Simulation summary

Formula, Space group, Case, Theory, Remark, Result
"InGaZnO4 (amorphous, OH coverage 6.9 nm⁻²)", -, "reaction O-H* + Sn(iPr)(NMe2)3 → O-Sn(iPr)(NMe2)2* + HNMe2 (first ligand exchange), lateral cell size 1.16 nm²", HSE06-D3(BJ)//r²SCAN+rVV10, one patch of a glass that a learned potential made, "computed pre-reaction bandgap of the thin slab with surface states included 3.00 eV; E_HOMO − E_vac of the slab before the reaction step -6.69 eV; energy of the slab's lowest unoccupied state relative to the vacuum level before reaction -3.68 eV; computed band gap E_g of the thin slab with surface states at the transition-state geometry 2.34 eV; computed gap between the highest occupied and lowest unoccupied levels of the reacted thin slab (surface states included, any gaseous product removed) 2.96 eV; vacuum-referenced highest occupied level of the reacted slab once any volatile product has desorbed -5.77 eV"
"AlN in the flat-layer P6_3/mmc-type hexagonal structure (planarity imposed), with Mg on 16.7% and Hf on 16.7% of cation sites", -, "ε_xx = ε_yy = +1% referred to the wurtzite phase's (0001) plane, one SQS realization, Al32Mg8Hf8N48", PBEsol, the same calculation in HSE06 missed its lab check, computed bandgap energy (counting any defect levels) 0.87 eV
GaAs, No. 216, "P substituting for As at the Ga core of a 90° Shockley partial, Burgers vector 1/6⟨112⟩, line along ⟨110⟩, glide plane (111), core structure: glide set, with the double-period reconstruction, one defect per 16.0 Å of line", HSE06 on r²SCAN geometries, not checked against measurements, equilibrium charge state q at the dislocation core for E_F = E_VBM + E_g/2 0.00 e; equilibrium charge state q in the bulk for E_F = E_VBM + E_g/2 0.00 e
Si3N4/Al0.25Ga0.75N structure with polar interfaces, -, Ga atom (bonded to 1 H at 1.92 Å and 4 N at 1.96 to 2.02 Å; bonded to the added H; 5.8 Å into the Al0.25Ga0.75N from the interface at the metal face (0001) of Al0.25Ga0.75N) at interstitial H (charge -1; 5.1 Å into the Al0.25Ga0.75N from the interface at the metal face (0001) of Al0.25Ga0.75N) in a stack, r²SCAN ΔSCF on HSE06 geometries, atoms' shifts narrowly missed their lab check; one small model of the interface, Ga 2p CLS vs. the mean BE in the defect-free Al0.25Ga0.75N interior -0.67 eV
uncovered (0001) face of ruthenium, -, "intact adsorbed HNEtMe, at a coverage of 0.99/nm²", r²SCAN on r²SCAN+rVV10 geometries, -, WF after adsorption 3.87 eV
Mo(PF3)2 surface species on tetragonal MoSi2(110) with Mo and Si in the outermost layer, -, -, rev-vdW-DF2, a ligand is bound by another atom than usual, "d_min(Mo–Si), adsorbate Mo to surface Si 2.37 Å; d_min(Mo_ads-Mo_surf) 2.46 Å; d_min(P–Mo), adsorbate P to surface Mo 2.32 Å; maximum F–P bond distance in the adsorbate 1.67 Å; Mo-F bond length of the adsorbed species 2.47 Å; Mo-P bond length of the adsorbed species 2.38 Å"
perovskite-type LaLuO3, -, "orthorhombic Pnma film, (111) epitaxy, isotropic in-plane strain 0%", r²SCAN+rVV10, not checked against measurements, mean bond distance around La 2.475 Å; smallest nearest-neighbor distance around La 2.371 Å; La-site ECoN 5.7; maximum deviation of lanthanum from its ideal crystallographic position 0.28 Å; mean bond distance around Lu 2.183 Å; smallest nearest-neighbor distance around Lu 2.169 Å
interstitial O near the interface of amorphous HfO2 on amorphous SiO2, -, "5.3 Å into the amorphous HfO2 from interface 1, bonded to 2 O at charge +2, bonded to 3 Hf at charge -2", HISS, one site in one model; a metastable level in HSE06; the same calculation in HSE06 missed its lab check, "E_t − E_v (+2/+1), a-HfO2 1.97 eV"
an O vacancy with added F near the interface of SiO2 on the polar faces of 4H-SiC, -, "5.0 Å into the amorphous SiO2 from interface 1, the Si face, (0001), of 4H-SiC against SiO2", r²SCAN, one site in one model; shallow levels aren't counted, most stable defect charge state at the valence-band edge of 4H-SiC 1 e; thermodynamically stable charge state with the Fermi level at the 4H-SiC CBM 0.00 e
Zr(NEtMe)4 adsorbed on bare Ti(0001), -, "intact molecule, surface coverage 0.64 nm^-2", r²SCAN+rVV10, "may include a change of the slab's magnetic state; the slab's magnetism is unchecked; the slab's magnetism is probably much exaggerated; at best metastable, as a reacted form is lower in r2SCAN+rVV10", "E_def(surface) 1.78 eV; ΔE_def of the adsorbate 3.13 eV; interaction energy of the deformed adsorbate and surface -8.10 eV; E_ads,nl (nonlocal dispersion part of the adsorption energy) -1.38 eV"
"Ta2O5 (amorphous, 4.7 surface OH per nm²)", -, "Cl atom (bonded to Ta of the surface; accepting an H bond from O) of reacted HCl (split into Cl (on Ta) and H (on O)), at a coverage of 0.79/nm²", HSE06 ΔSCF on r²SCAN+rVV10 geometries, "not checked against measurements; one small patch, and a learned potential made the glass; the surface is metastable, as it has a lower form; other products may be lower", Cl 2p3/2 binding energy shift relative to Cl bonded to H in gas-phase HCl -4.48 eV
In-Zn-O in the amorphous phase (In:Zn at. ratio 1:1), -, "H atom (neighbours In at 1.91 Å (which has 5 O), In at 1.99 Å (5 O); nearest O at 2.70 and 2.75 Å) at an O vacancy holding two H (charge +2; as one H on metal and a hydroxyl; the missing O was bonded to 3 In; nearest metals In at 1.9 Å, In at 2.3 Å, In at 2.7 Å, Zn at 3.3 Å and Zn at 3.4 Å)", HSE06 on r²SCAN geometries, "such values missed their lab check, which had only other elements; a learned potential made the glass; includes a lasting rearrangement of the glass", NQCC C_Q for ²H 0.061 MHz; quadrupolar asymmetry parameter η_Q 0.05
O vacancy with added H near the amorphous La2O3/amorphous SiO2 interface, -, "a-La2O3 side of interface 1, d = 3.1 Å", HSE06, one site in one model, "net spin moment of the cell at charge 0 1 Bohr magnetons; d(H–La), shortest bond of the H atom, q = 0 2.355 Å; IAO charge of the H atom, charge state 0 -0.31 e; max. Hirshfeld spin per atom (La, q = 0) 0.20 Bohr magnetons"
Al, No. 225, vacancy–nitrogen complex (V_Al–N_i), RPBE, not checked against measurements, formation energy above that of the most favorable N site 0.99 eV
bixbyite Y2O3(111) ALD starting surface with 3.1 bridging hydroxyls (OH) per nm², -, "reaction O-H* + WF6 → O-WF5* + HF (first ligand exchange), lateral cell area of 1.94 nm²", ωB97M-V//r²SCAN+rVV10, not checked against measurements; other bonds change too, "reaction energy from separated reactants to separated products -2.36 eV; reaction energy ΔE, separated reactants → adsorbed products (before desorption) -3.28 eV; energy of desorption of the gaseous product 0.92 eV"
amorphous indium gallium zinc oxide with an atomic ratio of In:Ga:Zn = 2:1:3, -, "O atom (bonded to 1 In, 1 Ga and 2 Zn; 3.76 Å from the defect) at an O vacancy with two H 3.6 and 3.9 Å away (charge +2; as one H on metal and a hydroxyl; the missing O was bonded to 1 In and 3 Zn; the metals nearest to the vacant site are Zn at 1.7 Å, Zn at 2.2 Å, Zn at 2.2 Å, In at 2.5 Å and Zn at 3.0 Å)", LAK on r²SCAN geometries, such values missed their lab check; a learned potential made the glass, NQCC C_Q for ¹⁷O 1.76 MHz